First-principles data

cubic UTc3C (space group Pm-3m, cubic) by DFT (PBEsol) -> formation energy -0.18 eV per atom
rhombohedral Bi2CoAlO6 (space group R3, rhombohedral) by r2SCAN+U -> formation energy -1.77 eV per atom
rhombohedral NaLuS2 (space group R-3m, rhombohedral) by r2SCAN meta-GGA -> formation energy -2.11 eV per atom
AlSiS (space group R-3m) by HSE06+D3 -> formation energy -0.65 eV per atom
hexagonal BaNbS3 (space group P63/mmc, hexagonal) by r2SCAN meta-GGA -> formation energy -1.74 eV per atom
tetragonal Re2BeAlSi2 (space group P4mm, tetragonal) by r2SCAN meta-GGA -> formation energy -0.33 eV per atom
β-TeI by r2SCAN+rVV10 -> formation energy -0.08 eV per atom [experiment: TeI (α, P-1): formation enthalpy = -7.95 kJ/mol (298.15 K, vapour pressure)]
NaTlF4 (space group P4/mmm) by r2SCAN+rVV10 -> formation energy -2.42 eV per atom